{"compound": "Ta₂GaGe", "space_group": "P6₃/mmc", "method": "PET-OMat-S (machine-learned potential)", "lowest ω_opt(Γ) (< 0 if imaginary) [cm⁻¹]": 80.63}
{"compound": "Ba₂Pd₂Ag", "space_group": "C2/c", "method": "GGA-PBEsol", "lowest ω_opt(Γ) (< 0 if imaginary) [cm⁻¹]": 51.21}